First-principles data

We ran PBEsol on HSE06 geometries on a regular Si-Si bond with added O (charge 0; 0.9 Å into the Si from the interface; nearest its centre are O at 0.3 Å, Si at 1.6 Å and Si at 1.6 Å) in a stack of Si4O5N2 on (001)-oriented Si (remark: atoms' shifts narrowly missed their lab check; one small model of the interface) and found that its initial-state O 1s binding-energy shift caused by the defect (one atom 4.0 Å from the defect's centre) is 0.06 eV, its initial-state Si 2p binding-energy shift caused by the defect (one atom 4.1 Å from the defect's centre) is 0.01 eV, its initial-state N 1s binding-energy shift caused by the defect (one atom 4.2 Å from the defect's centre) is 0.02 eV and its initial-state O 1s binding-energy shift caused by the defect (one atom 4.3 Å from the defect's centre) is -0.02 eV.
When Si2Cl6* → SiCl2SiCl3* + Cl* on Si-terminated CoSi2(111) with 2.7 EtCp nm⁻² preadsorbed (1.49 nm² cell) is calculated with harmonic transition-state theory on RPBE//rev-vdW-DF2 (remark: the barrier may be too high, as the path starts above the reactants' lowest state; the layer rearranges into a higher form than its reference, and a lower one may exist; the barrier may be too low, as DFT didn't follow the whole path; may be too fast, as any rise to the separated fragments isn't counted; the reactant is unbound in this method, so this means little), the log10 of the forward rate constant in s⁻¹ (200 °C) is -15.2, the log10 of the forward rate constant in s⁻¹ (300 °C) is -10.2 and the log10 of the forward rate constant in s⁻¹ (400 °C) is -6.7.
When an O atom (bonded to 3 Ga; 3.89 Å from the defect) at an O vacancy holding one H (charge +1; as H on metal; the missing O was bonded to 2 Ga and 1 Zn; nearest metals Ga at 1.7 Å, Zn at 1.8 Å, Ga at 3.0 Å, Zn at 3.3 Å and Ga at 3.5 Å) in amorphous Ga-Zn oxide (Ga:Zn = 2:1) is calculated with HSE06 on r²SCAN geometries (remark: such values missed their lab check; a learned potential made the glass), the quadrupole coupling C_Q of ¹⁷O is 5.35 MHz.
When an O atom (bonded to 1 In, 2 Ga and 1 Zn; 3.56 Å from the defect) at an O vacancy (charge +2; the missing O was bonded to 1 In, 1 Ga and 2 Zn; nearest metals Zn at 2.1 Å, Zn at 2.3 Å, In at 2.4 Å, Ga at 2.4 Å and Zn at 3.3 Å) in non-crystalline In–Ga–Zn oxide with [In]:[Ga]:[Zn] = 2:1:3 is calculated with r²SCAN (remark: such values missed their lab check; a learned potential made the glass), the quadrupole coupling C_Q of ¹⁷O is 2.25 MHz and the field-gradient asymmetry η is 0.64.
We ran optB86b-vdW on r²SCAN geometries on vacancy-mediated Ga diffusion in titanium diboride [No. 191] (on Ti's site, paired with a vacancy of Ti) (remark: not checked against measurements; an upper bound; activation energies built on it missed their lab check) and found that its migration barrier (within the (001) plane) is 5.11 eV, its upper bound on the migration barrier (in all three dimensions) is 8.71 eV and its top of the highest hop in which the guest moves (above the lowest guest-vacancy pair) is 0.31 eV.
We ran LDA on Sc-doped polar orthorhombic HfO2 (Pca2₁) with Sc on 6.25% of cation sites and charge-compensating vacancies on 1.56% of O sites ((001) film at +1% biaxial strain, one quasi-random Hf30Sc2O63 cell, lowest unconstrained path found for polarization reversal in 32 formula units) (remark: not checked against measurements; the path passes a structure below both polar states) and found that its switching barrier is 32.9 meV per formula unit.
When an Ir interstitial defect (Ir_i) in 4H-silicon carbide (4H polytype, charge +2, spin 1/2, about Cs symmetry, nucleus: Si with 4 C at 1.76 to 2.04 Å and 1 Ir at 2.18 Å, 2.18 Å from the atom with the most spin) is calculated with PBEsol on HSE06 geometries (remark: this charge is never the stable one; sensitive to the k-mesh; the isotropic part lacks core polarization), the isotropic ²⁹Si hyperfine coupling a is -5.36 MHz and the axial ²⁹Si hyperfine coupling b (A∥ = a + 2b) is -6.84 MHz.
When the first intermediate in the aqueous cleavage of the Si-Si bond of Si(SiH3)2F-SiH3 (a cluster model of silicon) by water (helped by NH3) (3 further explicit waters, etchant at 1 mol/L, associative path; at this point: adduct) is calculated with B3LYP-D4/C-PCM, the Si-Si distance (bond to the leaving group) is 2.337 Å, the Si-O distance (new bond) is 1.745 Å and the angle between the new bond and the bond to the leaving group is 99 degrees.
When a C atom (bonded to 1 H at 1.10 Å and 3 Si at 1.86 to 1.87 Å; bonded to the added H; 1.0 Å into the 4H-SiC from the interface at the Si face (0001) of 4H-SiC) at a Si vacancy with added 3 H (charge 0; spin moment 1 μB; 3.1 Å into the 4H-SiC from the interface at the Si face (0001) of 4H-SiC) in a stack of SiO2 on the polar planes of SiC (4H polytype) is calculated with PBEsol ΔSCF on HSE06 geometries (remark: atoms' shifts narrowly missed their lab check; one small model of the interface; the mean of any spin-split line), the core-level C 1s binding-energy shift (relative to the mean line inside the 4H-SiC without the defect) is 0.31 eV.
When substitutional Sb on the S site (Sb_S) in ordered GeSe0.25S0.75 [No. 2] (an ordered alloy, on the 2i site with 3 Ge neighbours at a mean 2.44 Å) is calculated with HSE06, the distance from the Sb atom to its nearest neighbour, Ge (charge +1) is 2.69 Å, the displacement of the Sb atom from the lattice site (charge +1) is 0.44 Å, the distance from the Sb atom to its nearest neighbour, Ge (charge 0) is 2.69 Å, the displacement of the Sb atom from the lattice site (charge 0) is 0.11 Å, the distance from the Sb atom to its nearest neighbour, Ge (charge -1) is 2.68 Å and the displacement of the Sb atom from the lattice site (charge -1) is 0.21 Å.
When an O atom (bonded to 1 B at 1.35 Å and 1 Si at 1.60 Å with an angle of 151°; bonded to the added B; 4.2 Å into the amorphous SiO2 from the interface) at a Si dangling bond (backed by three O) with B in place of the Si (charge 0; 4.1 Å into the amorphous SiO2 from the interface) in a stack of SiO2 on Si0.75Ge0.25(110) strained to Si is calculated with HSE06 ΔSCF (remark: atoms' shifts narrowly missed their lab check; one small model of the interface), the core-level O 1s binding-energy shift (relative to the mean line inside the amorphous SiO2 without the defect) is 0.02 eV.
We ran r²SCAN on hydrogen interstitial near the interface between orthorhombic Hf0.5Zr0.5O2(100) and amorphous Al2O3 (5.4 Å into the amorphous Al2O3 from interface 2, bonded to 1 O at charge +1, bonded to 2 Al at charge -1) (remark: one site in one model; a metastable level in HSE06; its depth differs with its charge; the same calculation in HSE06 missed its lab check) and found that its transition level above valence band of orthorhombic Hf0.5Zr0.5O2 (0/-1) is 1.61 eV.
We ran r²SCAN+rVV10 on CF4 adsorbate on a bare m-HfO2(001) slab (coverage 0.95 per nm², intact) (remark: the surface is metastable, as it has a lower form) and found that its net Bader charge on the adsorbate is -0.02 e and its vacuum level shift on adsorption is -0.40 eV.
We ran RPBE//rev-vdW-DF2 on the reaction ZrCl4* + SiCl3* → ZrCl3* + SiCl4* on Si-terminated ZrSi2(021) (axes c < a < b) (remark: close to its periodic image, so may depend on the cell's size; a lower path, on which other bonds change too, may exist; further bonds break past the saddle) and found that its activation barrier from the separately adsorbed reactants is 1.72 eV.
We ran LAK on r²SCAN geometries on GaSb (F-43m) with a substitutional magnesium concentration of 1.1×10²¹ cm⁻³ (6.25% of the gallium sublattice) (periodic array of neutral dopants, at the undoped r2SCAN+rVV10 lattice, no spin-orbit coupling) (remark: not checked against measurements) and found that its Fermi level below the valence band edge (undoped host with as many holes in jellium) is 0.387 eV.
When substitutional Ag on the Hf site (Ag_Hf) in ordered Hf0.5Zr0.5O2 [No. 7] (polar orthorhombic phase, Hf and Zr in alternate (001) planes, charge -1, atom: Ag with 6 O at 2.02 to 2.58 Å, part of the defect) is calculated with r²SCAN, the Bader charge of Ag (ground state) is 1.20 e.
We ran r²SCAN+rVV10 on the ligand transfer F* + GeCl4 → Cl* + GeFCl3, which hands Cl to a top Si atom (originally bonded to 3 O and 1 F) on amorphous SiO2 with 4.1×10¹⁴ F atoms/cm² (1.45 nm² cell) (remark: one patch of a glass that a learned potential made; the surface is metastable, as it has a lower form) and found that its zero-point correction to the activation barrier (from the adsorbed state) is -0.02 eV, its zero-point correction to the transition-state energy (relative to the separated reactants) is 0.00 eV, its zero-point correction to the adsorption energy before reaction is 0.02 eV and its zero-point correction to the reaction energy (from the separated reactants to the separated products) is -0.01 eV.
We ran r²SCAN+rVV10 on rescaled rev-vdW-DF2 geometries on inward diffusion of O at the stepped Ru(10-15) surface (the most weakly bound atom of an adsorbed layer of 4.9 O atoms/nm² (5 per cell), with the others left on the surface, from its most stable site on the surface to that up to 2.15 Å deep) (remark: not checked against measurements) and found that its overall barrier (without zero-point energy) is 2.23 eV.
We ran r²SCAN on HSE06 geometries on a Be–vacancy defect pair (Be_B–v_N) in c-boron nitride (charge +1, spin 1/2, about C3v symmetry, nucleus: B with 4 N at 1.55 to 1.60 Å, 2.4 Å from the atom with the most spin, mean of 6 alike) and found that its quadrupole coupling eQVzz/h of ¹¹B is 0.63 MHz and its net spin on the atom (in its Voronoi cell) is 0.007 electrons.
We ran DD-PBE0 on HSE06 geometries on a Ca–vacancy defect pair (Ca_Al–v_O) in alpha-aluminum oxide [No. 167] (charge +2, spin 1/2, about C1 symmetry, nucleus: Al with 6 O at 1.83 to 1.97 Å, 1.89 Å from the atom with the most spin) (remark: the isotropic part lacks core polarization) and found that its isotropic ²⁷Al hyperfine coupling a is -22.8 MHz and its axial ²⁷Al hyperfine coupling b (A∥ = a + 2b) is 1.14 MHz.
We ran TASK on r²SCAN geometries on wurtzite-phase CdSe (P6_3mc) with an Cl concentration of 2.4×10²⁰ cm⁻³ (1.39% of the Se sites) (periodic array of neutral dopants, at the undoped r2SCAN+rVV10 lattice, no spin-orbit coupling) (remark: not checked against measurements) and found that its Fermi level above the conduction band edge is 0.674 eV.
When an isolated 1.19 nm thick (0001) slab of cobalt [No. 194] (6 atomic layers, with 9.6 Cl atoms/nm² adsorbed in an ordered layer on the top face, 300 K, current along [11-20]) is calculated with RPBE on rescaled PBEsol geometries (remark: not checked against measurements; the adsorbed atoms are so close that they probably repel and overlap; for the clean film: a lower magnetic state may have been missed), the ratio to the clean film's ballistic conductance (along the same crystal direction) is 0.793.
When an O atom (bonded to 2 In and 1 Ga; 3.90 Å from the defect) at an O vacancy holding one H (charge -1; as H on metal; the missing O was bonded to 2 In and 2 Ga; nearest metals Ga at 2.3 Å, In at 2.3 Å, Ga at 2.5 Å, In at 2.7 Å and Ga at 2.8 Å) in amorphous In-Ga oxide (In:Ga = 1:1) is calculated with r²SCAN (remark: such values missed their lab check; a learned potential made the glass; it may ionize in a larger cell; metals trap two of the electrons, and in HSE06 such forms are almost never as stable as charge +1), the quadrupole coupling C_Q of ¹⁷O is 6.15 MHz and the field-gradient asymmetry η is 0.19.
We ran LAK on r²SCAN geometries on a Ga atom (bonded to 4 O at 1.82 to 1.90 Å) (the lower in coupling of 2 such) in non-crystalline In–Ga–Zn oxide with [In]:[Ga]:[Zn] = 1:2:1 (defect-free, quenched sample 6) (remark: such values missed their lab check; a learned potential made the glass) and found that its quadrupole coupling C_Q of ⁷¹Ga is 13.7 MHz.